DFT results

formula  symmetry  functional  result
LiPt₂Ta  No. 123  DFT-r2SCAN  elastic tensor component C33 163.3 GPa; elastic tensor component C44 101.0 GPa; Poisson's ratio from the Hill-averaged bulk and shear moduli 0.273; speed of sound (longitudinal, polycrystalline) 3.850 km/s; shear sound speed (polycrystalline) 2.152 km/s; Debye temperature (elastic) 291.7 K
Br₂Sr  No. 166  r2SCAN+D3(BJ)  elastic tensor component C33 13.34 GPa; elastic tensor component C44 6.06 GPa; Poisson's ratio from the Hill-averaged bulk and shear moduli 0.295
Ga₂Ir₂Pb  No. 194  DFT-PBEsol  elastic tensor component C33 208.5 GPa; elastic tensor component C44 67.04 GPa; Poisson's ratio from the Hill-averaged bulk and shear moduli 0.381; speed of sound (longitudinal, polycrystalline) 3.702 km/s; shear sound speed (polycrystalline) 1.625 km/s; Debye temperature (elastic) 206.9 K
AsBa₂Br  No. 166  DFT-HSE06  elastic tensor component C33 35.34 GPa; elastic tensor component C44 14.08 GPa; Poisson's ratio from the Hill-averaged bulk and shear moduli 0.261; speed of sound (longitudinal, polycrystalline) 3.147 km/s; shear sound speed (polycrystalline) 1.789 km/s; Debye temperature (elastic) 174.6 K